Formula & Space group & System & Functional & Result \\
\hline
BaBi2Al4O12 & I4/m & at 600 K & DFT-r2SCAN & percentage ratio of third-order to harmonic forces under classical thermal sampling 19; 4ph percentage of the scattering rate of heat-carrying modes 11; coherences' conductivity κ_C as a percentage of total lattice thermal conductivity 24 \\
SrMg2As2 & P-3m1 & at 300 K & r2SCAN+rVV10 & percentage ratio of third-order to harmonic forces under classical thermal sampling 18; 4ph percentage of the scattering rate of heat-carrying modes 8; coherences' conductivity κ_C as a percentage of total lattice thermal conductivity 1 \\
Zr₃Ni₄Bi₂Sb₂ & I4̄2m, No. 121 & 300 K & DFT-r2SCAN & percentage ratio of third-order to harmonic forces under classical thermal sampling 13; 4ph percentage of the scattering rate of heat-carrying modes 2; coherences' conductivity κ_C as a percentage of total lattice thermal conductivity 2 \\
Ca₃WO₆ (tricalcium tungstate) & R3̄, No. 148 & 600 K & DFT-r2SCAN & percentage ratio of third-order to harmonic forces under classical thermal sampling 22; 4ph percentage of the scattering rate of heat-carrying modes 6; coherences' conductivity κ_C as a percentage of total lattice thermal conductivity 19 \\
CaLa₂Te₄ & I4̄2d, No. 122 & 600 K & r2SCAN+rVV10 & percentage ratio of third-order to harmonic forces under classical thermal sampling 26; 4ph percentage of the scattering rate of heat-carrying modes 20; coherences' conductivity κ_C as a percentage of total lattice thermal conductivity 38 \\
PbFeP₂O₇ & P2₁/c, No. 14 & 600 K & r2SCAN+U & percentage ratio of third-order to harmonic forces under classical thermal sampling 19; 4ph percentage of the scattering rate of heat-carrying modes 23; coherences' conductivity κ_C as a percentage of total lattice thermal conductivity 61 \\
La₂Te₄O₁₁ & C2/c, No. 15 & 300 K & DFT-r2SCAN & percentage ratio of third-order to harmonic forces under classical thermal sampling 16; 4ph percentage of the scattering rate of heat-carrying modes 15; coherences' conductivity κ_C as a percentage of total lattice thermal conductivity 27 \\
Rb₂Pd₃S₄ & Fddd, No. 70 & 300 K & DFT-r2SCAN & percentage ratio of third-order to harmonic forces under classical thermal sampling 21; 4ph percentage of the scattering rate of heat-carrying modes 18; coherences' conductivity κ_C as a percentage of total lattice thermal conductivity 6 \\
YBiTe₃ & P2₁/m, No. 11 & 600 K & r2SCAN+rVV10 & percentage ratio of third-order to harmonic forces under classical thermal sampling 30; 4ph percentage of the scattering rate of heat-carrying modes 14; coherences' conductivity κ_C as a percentage of total lattice thermal conductivity 15 \\
VS (vanadium(II) sulfide) & P6₃/mmc, No. 194 & 300 K & DFT-r2SCAN & percentage ratio of third-order to harmonic forces under classical thermal sampling 16; 4ph percentage of the scattering rate of heat-carrying modes 7; coherences' conductivity κ_C as a percentage of total lattice thermal conductivity 1 \\
Ca2ZnP2 & Cmc21 & at 300 K & DFT-r2SCAN & percentage ratio of third-order to harmonic forces under classical thermal sampling 18; 4ph percentage of the scattering rate of heat-carrying modes 6; coherences' conductivity κ_C as a percentage of total lattice thermal conductivity 7 \\
PtS2 & P63mc & at 600 K & r2SCAN+rVV10 & percentage ratio of third-order to harmonic forces under classical thermal sampling 17; 4ph percentage of the scattering rate of heat-carrying modes 11; coherences' conductivity κ_C as a percentage of total lattice thermal conductivity 0.00 \\
Sc₂Te₃ (scandium sesquitelluride) & P3̄1c, No. 163 & 600 K & r2SCAN+rVV10 & percentage ratio of third-order to harmonic forces under classical thermal sampling 27; 4ph percentage of the scattering rate of heat-carrying modes 8 \\
Cu₂ScAlO₄ & P3̄m1, No. 164 & 300 K & DFT-r2SCAN & percentage ratio of third-order to harmonic forces under classical thermal sampling 17; 4ph percentage of the scattering rate of heat-carrying modes 13; coherences' conductivity κ_C as a percentage of total lattice thermal conductivity 2 \\
BaSrSn & Pnma, No. 62 & 300 K & DFT-r2SCAN & percentage ratio of third-order to harmonic forces under classical thermal sampling 20; 4ph percentage of the scattering rate of heat-carrying modes 11; coherences' conductivity κ_C as a percentage of total lattice thermal conductivity 9 \\
Ag₂AlBSe₄ & I4̄, No. 82 & 300 K & DFT-r2SCAN & percentage ratio of third-order to harmonic forces under classical thermal sampling 20; 4ph percentage of the scattering rate of heat-carrying modes 26; coherences' conductivity κ_C as a percentage of total lattice thermal conductivity 22 \\
LaY₃O₆ & Ia3̄, No. 206 & 300 K & DFT-r2SCAN & percentage ratio of third-order to harmonic forces under classical thermal sampling 14; 4ph percentage of the scattering rate of heat-carrying modes 2; coherences' conductivity κ_C as a percentage of total lattice thermal conductivity 9 \\
CaRuO₄ & Pbcn, No. 60 & 300 K & DFT-r2SCAN & percentage ratio of third-order to harmonic forces under classical thermal sampling 16; 4ph percentage of the scattering rate of heat-carrying modes 15; coherences' conductivity κ_C as a percentage of total lattice thermal conductivity 19 \\
defect chalcopyrite HgAl₂Se₄ & - & 600 K & DFT-r2SCAN & percentage ratio of third-order to harmonic forces under classical thermal sampling 27; 4ph percentage of the scattering rate of heat-carrying modes 26; coherences' conductivity κ_C as a percentage of total lattice thermal conductivity 12 \\
C₁₄H₁₂Co₃N₂O₁₂ & P1̄, No. 2 & 300 K & r2SCAN+rVV10 & percentage ratio of third-order to harmonic forces under classical thermal sampling 13; 4ph percentage of the scattering rate of heat-carrying modes 23; coherences' conductivity κ_C as a percentage of total lattice thermal conductivity 25 \\
Sr4PtO6 & R-3c & at 600 K & DFT-r2SCAN & percentage ratio of third-order to harmonic forces under classical thermal sampling 23; 4ph percentage of the scattering rate of heat-carrying modes 10; coherences' conductivity κ_C as a percentage of total lattice thermal conductivity 23 \\
low-temperature monoclinic barium bismuth oxide & P2₁/c, No. 14 & 300 K & DFT-r2SCAN & percentage ratio of third-order to harmonic forces under classical thermal sampling 20; 4ph percentage of the scattering rate of heat-carrying modes 21; coherences' conductivity κ_C as a percentage of total lattice thermal conductivity 40 \\
CdZnSeS & P3m1, No. 156 & 300 K & DFT-r2SCAN & percentage ratio of third-order to harmonic forces under classical thermal sampling 23; 4ph percentage of the scattering rate of heat-carrying modes 23; coherences' conductivity κ_C as a percentage of total lattice thermal conductivity 1 \\
Ca₂NiN₂ & I4/mmm, No. 139 & 600 K & DFT-r2SCAN & percentage ratio of third-order to harmonic forces under classical thermal sampling 27; 4ph percentage of the scattering rate of heat-carrying modes 14; coherences' conductivity κ_C as a percentage of total lattice thermal conductivity 4 \\